Simulation summary

a-In–Ga–Zn–O with cation ratio In:Ga:Zn = 1:2:1, Ga atom (bonded to 5 O; 3.45 Å from the defect) at interstitial H (charge +1; as a hydroxyl; nearest metals In at 2.5 Å, Ga at 2.5 Å, In at 2.6 Å, Ga at 3.0 Å and Ga at 3.0 Å) / LAK on r2SCAN geometries (remark: such values missed their lab check; a learned potential made the glass; includes a lasting rearrangement of the glass) / C_Q (e²qQ/h) of ⁷¹Ga: -17.0 MHz
a 6-layer stack of BN in Ab Bc Ab Bc Ab Bc stacking, sites lettered from the bottom, anions in capitals / HSE06-D3(BJ) on r2SCAN+rVV10 geometries (remark: not checked against measurements) / electrostatic potential step Δφ across the slab (vacuum above minus below): 110.1 mV / out-of-plane 2D polarisation (positive upwards): 0.975 pC/m
bond-breaking step that turns adsorbed CH₃CHO into adsorbed CH₃CO plus hydrogen adatom on Al/Rh-terminated RhAl(110) / RPBE//rev-vdW-DF2 / energy barrier for the surface reaction from the adsorbed initial state: 0.37 eV / transition-state level on the energy profile, with the gas-phase reactant as zero: 0.28 eV
diamond cubic silicon, C-vacancy complex (C_Si–V_Si), charge -1, spin 1/2, about Cs symmetry, nucleus: Si with 3 Si at 2.37 to 2.49 Å, 3.66 Å from the atom with the most spin, mean of 2 alike / PBEsol on HSE06 geometries (remark: the isotropic part lacks core polarization) / isotropic hyperfine constant a(²⁹Si): -29.2 MHz / anisotropic HF interaction constant b for ²⁹Si (defined by A∥ = a + 2b): -1.90 MHz
electron-impact cracking of CHF₂CF₂CH₂F gas to CHF₂CF₂⁺ + CH₂F + 2e⁻, parent molecule: 1,1,2,2,3-pentafluoropropane / B2GP-PLYP-D3(BJ)//ωB97X-D3(BJ) (remark: this method's mean absolute error is over its lab check's limit) / thermochemical onset at 0 K: 12.85 eV
Cu (111), bare, reaction SiMe3(OMe) → SiMe3* + OMe* (SiMe3(OMe) = methoxytrimethylsilane), 0.88 nm² of surface per supercell / r2SCAN+rVV10 (remark: not checked against measurements) / final-state energy with products adsorbed, relative to reactants at infinite separation: -0.21 eV
(100) surface of platinum / r2SCAN+rVV10 / Pt d-band center relative to E_F, topmost layer: -2.22 eV
a-In–Ga–Zn–O with cation ratio In:Ga:Zn = 10:1:1, O atom (bonded to 3 In; 3.95 Å from the defect) at interstitial H (charge +1; as a hydroxyl; nearest metals In at 2.6 Å, In at 2.7 Å, In at 2.8 Å, Ga at 3.0 Å and In at 3.2 Å) / r2SCAN (remark: such values missed their lab check; a learned potential made the glass) / NQCC C_Q for ¹⁷O: 5.75 MHz / η (EFG): 0.10
tetragonal SrNi₂P₂ (I4/mmm), r²SCAN geometry / r2SCAN + Boltzmann transport with a constant mean free path (remark: this method missed its lab check; a component's sign depends on the scattering that is assumed; the bands' parts of the mean Hall coefficient nearly cancel, so unequal scattering could change even its sign; so anisotropic that a polycrystal's value can lie far from the mean) / ordinary Hall coefficient for B ∥ a and ω_cτ ≪ 1 at 295 K (R_H < 0 for electrons): -0.104 ×10⁻¹⁰ m³/C / ordinary Hall resistivity per unit field ρ_H/B at 295 K for weak B along c (negative for electron-like conduction): 0.378 ×10⁻¹⁰ m³/C / orientation-averaged normal Hall coefficient at 295 K (low field, negative for n-type conduction): 0.056 ×10⁻¹⁰ m³/C
scission of the bond between Al and N(CH₃)₂ in Al(N(CH₃)₂)2(acac)* giving Al(N(CH₃)₂)(acac)* + N(CH₃)₂* on the Al/Sc-terminated Al₃Sc(111) slab, acac: acetylacetonate / harmonic transition-state theory on optB88-vdW//rev-vdW-DF2 (remark: the same calculation in rev-vdW-DF2 missed its lab check on barriers) / 200 °C forward rate constant, log10(k/s⁻¹): 3.2 / 300 °C forward rate constant, log10(k/s⁻¹): 5.0 / 400 °C forward rate constant, log10(k/s⁻¹): 6.3 / lg(k_rev/s⁻¹) at 300 °C, site-normalised, unit coverages: 4.4 / reactive sticking coefficient at 300 °C (log10): 0.0
La2Ni2In (P4/mbm), r2SCAN structure / HSE06 / ρλ along the a axis at constant λ: 18.2 ×10⁻¹⁶ Ω m² / ρλ along the c axis at constant λ: 14.4 ×10⁻¹⁶ Ω m² / ratio λ/⟨σ⟩ of mean free path to direction-averaged conductivity (constant λ): 16.7 ×10⁻¹⁶ Ω m²
rock salt AlN with Ca on 16.7% of the cation sites and V on 8.33% of the cation sites, stress-free, one quasi-random Al36Ca8V4N48 cell / PBEsol (remark: not checked against measurements) / lattice parameter a: 4.219 Å